DFT results

crystal, case, functional, remark, "classical activation energy for electron capture at charge +2, from the CC diagram [eV]", Marcus activation energy for electron capture by the defect in charge state +2 [eV]
monoclinic hafnium dioxide, "nitrogen interstitial paired with the hydrogen interstitial, μ_tot(q = +2) = 0 μB, μ_tot(q = +1) = 1 μB, q = +1 in a metastable atomic configuration", HSE, "one charge is never the lowest (negative U); from an extrapolated curve; such barriers missed their lab check, and real ones can be far lower", 0.02, 0.03